DFT results

crystal  symmetry  case  theory  result
AlGaN2  P3m1  3 + 3 superlattice  DFT-LDA  V/N 10.9 Å3/atom
Ba4Pt2CuAu  R3m  1 + 1 superlattice  rVV10  electronic DOS in a window of about ±0.4 eV centered on the Fermi energy 0.728 states/eV per atom
Ni2AsSe2  -  2D sheet  rev-vdW-DF2  electronic DOS in a window of about ±0.2 eV centered on the Fermi energy 0.541 states/eV per atom
GdYIn2Al4  P4/mmm  2 + 2 superlattice  GGA-PBEsol  V/N 20.5 Å3/atom
zinc-blende gallium bismide  F-43m  -  DFT-LDA  electronic DOS in a window of about ±0.4 eV centered on the Fermi energy 0.127 states/eV per atom
Zn2VSe4  I-4  -  optB88-vdW  enthalpy of formation -0.58 eV atom⁻¹
KCuC2  P4_2/mmc  -  mBJ  photon energy at which the absorption coefficient reaches 10 μm⁻¹ 2.850 eV; power reflection coefficient at 589 nm 12.50 %; n(589 nm) 2.094; optical constant k at λ = 589 nm 0.000; n(193 nm) 1.460; optical constant k at λ = 193 nm 0.440
NdReGe  P4/nmm  -  GGA-PBEsol  spin polarization near the Fermi level 63.41 %; maximum local spin moment 3.065 Bohr magnetons